Calculated properties

crystal; space group; method; result
LiSbO₂; No. 15; r²SCAN; "lowest optical phonon at the zone centre (negative if imaginary) 112.8 cm⁻¹; mean electronic relative permittivity 3.644; long-wavelength refractive index (mean over directions) 1.909"
Ta₂V₂W₃; No. 166; PBEsol; resistivity at 300 K 10.3 μΩ cm